r²SCAN+rVV10 run on parallel bilayer of MoSi2N4 in AbBcBbA AbBcBbA stacking, at 1 GPa vertical pressure, sites listed from the bottom up, capitals for anions (remark: not checked against measurements) finished: energy (enthalpy) relative to AbBcBbA BcCaCcB stacking = 84.80 meV per unit cell, vertical separation between the closest atomic planes of neighboring layers = 3.360 Å
rev-vdW-DF2 run on parallel WSi2N4 bilayer with the top layer displaced halfway from AbBcBbA BcCaCcB to AbBcBbA CaAbAaC registry, at 8 GPa vertical pressure, sites listed from the bottom up, capitals for anions (remark: not checked against measurements) finished: energy (enthalpy) relative to AbBcBbA BcCaCcB stacking = 38.83 meV per unit cell, vertical separation between the closest atomic planes of neighboring layers = 2.648 Å